When FeSi2 (Cmce) is calculated with r²SCAN, the elongation of the crystal's equilibrium form is 1.03, the flatness of the Wulff construction is 1.04, the area fraction of the dominant facet family in the Wulff shape is 35 %, the average surface energy of the equilibrium crystal shape is 2.047 J/m², the energy of formation for a particle 5 nanometres in size is -0.079 eV atom⁻¹ and the Wulff shape sphericity Ψ is 0.91. We ran r2SCAN+rVV10 on Cu2CaO3 (Pmmn) and found that its magnetization M is 0.00 μB per atom. We ran r²SCAN on La5N4 (I4/m) and found that its formation energy per atom is -1.36 eV atom⁻¹. When Zr3Li4S8 (R-3m) is calculated with HSE06, the calculated electronic band gap is 1.40 eV. We ran r²SCAN on rock-salt YO and found that its rigidity modulus is 90 GPa and its Young's modulus E is 225 GPa. We ran r2SCAN+rVV10 on LaP3O9 (C2221) and found that its magnetization M is 0.00 μB per atom. When AlCuEr2 (P4/mmm) is calculated with r²SCAN (remark: 4f levels left out), the calculated electronic band gap is 0.00 eV. When RhRu14Mn (P4/mmm) is calculated with r²SCAN, the cell volume per atom is 13.5 Å3/atom. When Ta8Ru (I4/mmm) is calculated with r²SCAN, the ρ is 16.38 g/cc, the energy relative to the most stable decomposition products is 8 meV/atom, the cohesive energy is 7.92 eV atom⁻¹ and the DOS at EF is 0.93 per eV per atom. When Co5Fe (P-3m1) is calculated with r²SCAN, the calculated electronic band gap is 0.00 eV. When InEuLi4 (F-43m) is calculated with r²SCAN, the rigidity modulus is 13 GPa and the Young's modulus E is 33 GPa. When ScLaGe3 (P63/mmc) is calculated with r²SCAN, the formation energy per atom is -0.79 eV atom⁻¹. We ran r²SCAN on Hg3BeTe4 (P-43m) and found that its rigidity modulus is 18 GPa and its Young's modulus E is 47 GPa. When MgTm8Pb15Sb8O48 (P1) is calculated with r2SCANh, the cell volume per atom is 13.9 Å3/atom. We ran r²SCAN on Ti3C2P (11-20) (P63/mmc) (remark: on (11−20), next to C and Ti) and found that its E_ads(dissociated H2, adjacent fragments, r2SCAN) is -1.63 eV. When Ga8IrLu2 (P4/mmm) is calculated with r²SCAN, the ρ is 9.32 g/cc, the energy relative to the most stable decomposition products is 9 meV/atom, the cohesive energy is 4.03 eV atom⁻¹ and the DOS at EF is 0.33 per eV per atom.